First-principles data

PBEsol gives MgPo (magnesium polonide) (No. 216) an incompressibility of 31 GPa.
SevenNet-0 (machine-learned potential) predicts that ordered Sr$_{2.5}$Ca$_{0.5}$Sn$_{5}$ (No. 38) has an incompressibility of 28 GPa.
MACE-MPA-0 (machine-learned potential) gives the iron aluminum silicide Fe$_{2}$AlSi (No. 123) an incompressibility of 226 GPa.
PBEsol gives the palladium telluride Pd$_{4}$Te (No. 114) an incompressibility of 157 GPa.
PBEsol predicts that Ca3Zn2Ge4 (C2/m) has an incompressibility of 59 GPa.
PBEsol gives CoPTe (P21/c) an incompressibility of 135 GPa.
HSE06 predicts that Sc5Te3 (P63/mcm) has an incompressibility of 76 GPa.
PBEsol gives ordered InTe$_{0.5}$S$_{2.5}$ (No. 1) an incompressibility of 19 GPa.
PBEsol gives the zirconium germanide Zr$_{2}$Ge (No. 129) an incompressibility of 125 GPa.
MACE-MPA-0 (machine-learned potential) gives La$_{2}$Co$_{2}$Pb$_{3}$GeSi$_{2}$ (No. 5) an incompressibility of 72 GPa.
PBEsol gives the Hf-Ru-Ga compound Hf$_{3}$Ru$_{2}$Ga (No. 123) an incompressibility of 171 GPa.
EAM (force field) predicts that the Zr-Au-Cu-Ni compound ZrAuCu$_{2}$Ni$_{2}$ (No. 44) has an incompressibility of 155 GPa.